First-principles data

Formula & Case & Functional & Remark & Result \\
\hline
amorphous In-Ga-Zn oxide (In:Ga:Zn = 5:1:6) & In atom (bonded to 5 O; 3.55 Å from the defect) at interstitial H (charge -1; as H on metal; nearest metals In at 1.8 Å, In at 1.9 Å, In at 2.8 Å, Ga at 3.1 Å and In at 3.5 Å) & HSE06 on r²SCAN geometries & such values missed their lab check, which had only other elements; a learned potential made the glass; usually not the lowest form at this charge; includes a lasting rearrangement of the glass; the sign means little, as η is near 1 & quadrupole coupling C_Q of ¹¹⁵In -202 MHz \\
LaAlO$_3$ (amorphous) & reaction Al-O + CH3OH → Al-OCH3 + H-O of one molecule with one Al-O bond, at a representative 1.72 Å Al–O bond, with the attacked Al coordinated by 4 O, and the leaving O by 1 Al and 2 La at 127° and 127° to that bond & r²SCAN+rVV10 & a learned potential made the glass & calculated gap of the cell at Γ (before the molecule comes) 4.15 eV \\